Simulation summary

1. CsSi (P-43n): r²SCAN shifted to the HSE06 gap direct absorption coefficient at 589 nm 0.00 per μm, photovoltaic efficiency limit of a 0.5 μm film from direct optical transitions 19.0 %
2. orthorhombic Sr2Zn2Sn3 (Cmcm, orthorhombic): r2SCAN (ρλ)_max (worst transport axis) 61.9 ×10⁻¹⁶ Ω m²
3. monoclinic ScPt5 (C2/m, monoclinic): r2SCAN electronic density of states N(EF) with SO coupling 0.79 per eV per atom, E_coh (SOC) 5.64 eV per atom
4. C14H28N2O12Zn (P-1): r²SCAN+rVV10 elastic modulus c44 26.9 GPa, elastic modulus c55 8.3 GPa, elastic modulus c66 5.5 GPa, elastic modulus c14 -5.2 GPa, elastic modulus c15 2.0 GPa, elastic modulus c16 1.7 GPa